{"formula": "tetragonal W3TaC", "sg": "P4/nmm, tetragonal", "xc": "r²SCAN", "computed energy gap [eV]": 0.00}